First-principles data

With PET-OMAD-S (machine-learned potential), we obtain for a (11-20) slab of InAl2As3 (P3m1) (8.3 Å thick film) a surface energy σ of 0.6 J/m^2.

With DFT-PBE, we obtain for a (001) slab of orthorhombic SnF2 (16.5 Å thick film) (remark: doubtful: it includes the strain energy of another functional's geometry) a surface energy σ of 0.3 J/m^2.

With DFT-PBEsol, we obtain for the (11-20) surface of InGaAlAs3 (P3m1) (6.2 Å film) a surface energy σ of 0.7 J/m^2.

Calculations on the (100) surface of LiGaS2 (Pna21) (6.5 Å film) with DFT-PBEsol yield a surface energy σ of 0.5 J/m^2.

Calculations on a (110) slab of B1 CdS (9.5 Å thick film) with DFT-PBE (remark: doubtful: it includes the strain energy of another functional's geometry) yield a surface energy σ of 0.6 J/m^2.

With DFT (r2SCAN), we obtain for a (110) slab of Li4NH (I41/a) (3.4 Å thick film) a surface energy σ of 0.8 J/m^2.

With rigid-ion Morse (force field), we obtain for a (11-20) slab of ScZnAlO4 (R3m) (4.8 Å thick film) a surface energy σ of 1.8 J/m^2.

With DFT-PBE, we obtain for a (001) slab of B1 LaSe (9.2 Å thick film) a surface energy σ of 0.5 J/m^2.